Calculated properties

| Formula | Symmetry | Method | V/N [Å^3/atom] |
|---|---|---|---|
| MgPb2Cs3Br9 | P-3m1 | r2SCAN+rVV10 | 36.9 |